First-principles data

According to DFT-r2SCAN, CoPtSi4 in P4/mmm (at 6 GPa) has a volume strain εV of -3.069 %.
According to DFT-r2SCAN, otavite (cadmium(II) carbonate) (6 GPa) has a volume strain εV of -5.243 %.
According to DFT-HSE06, InGa4P2As3 in R3m (at 2 GPa) has a volume strain εV of -2.526 %.
According to DFT-PBEsol, tetragonal InSn in P4/mmm (3 GPa) has a volume strain εV of -5.133 %.
According to r²SCAN+D3(BJ), monoclinic CuAlTe2 (copper aluminium ditelluride) in Pm (0.5 GPa) has a volume strain εV of -2.121 %.
According to r²SCAN+rVV10, 3R graphite (carbon) (4.5 GPa) has a volume strain εV of -7.109 %.
At the DFT-r2SCAN level, trigonal In6N3PAs2 in P31m (6 GPa) shows a volume strain εV of -6.136 %.
According to DFT-r2SCAN, trigonal ordered In0.25Ga0.75P0.75Sb0.25 in P3m1 (3 GPa) has a volume strain εV of -3.860 %.
According to r²SCAN+D3(BJ), trigonal ordered W0.5Mo0.5S1.5Se0.5 in P3m1 (2 GPa) has a volume strain εV of -3.579 %.
At the DFT-r2SCAN level, tetragonal LaOBr (lanthanum oxide bromide) in P4/nmm (0.5 GPa) shows a volume strain εV of -1.522 %.
According to DFT-r2SCAN, rhombohedral MgHfN2 in R-3m (10 GPa) has a volume strain εV of -4.426 %.
According to DFT-HSE06, tetragonal ordered Ge0.2Si0.8 in I-4m2 (0.5 GPa) has a volume strain εV of -0.529 %.
According to DFT-r2SCAN, CaGeTe2 in R-3m (at 3 GPa) has a volume strain εV of -5.743 %.
According to DFT-r2SCAN, rhombohedral Sr2RuGa in R3m (3 GPa) has a volume strain εV of -9.473 %.
According to DFT-r2SCAN, tetragonal NaPtPS4 in I4/mcm (1 GPa) has a volume strain εV of -4.536 %.
According to HSE06+D3, SiF4 in I-43m (at 2 GPa) (remark: doubtful: two programs disagree under rVV10) has a volume strain εV of -14.11 %.